Calculated properties

Within SCAN+rVV10, CaIrAl$_{3}$Ga$_{3}$ in P4mm (remark: doubtful: it includes the strain energy of another functional's geometry) is found to have an energy of mixing from CaIrGa6 and CaIrAl6 in the P4/mmm structure of -20.68 meV/atom.